Calculations on Ge1 O8 Si1 Sn2 in No. 47 (biaxially strained by +1% in the (100) plane) with rigid-ion Morse (force field) yield an energy relative to the unstrained structure of 2.833 meV atom⁻¹ and a mean biaxial stress (tension positive) of 4.259 GPa.
Calculations on Cd5 Mg1 S3 Te3 in No. 6 (under biaxial strain of +3.6% in the (001) plane, other dimensions fixed) with GGA-PBE (remark: doubtful) yield an energy relative to the unstrained structure of 21.23 meV atom⁻¹.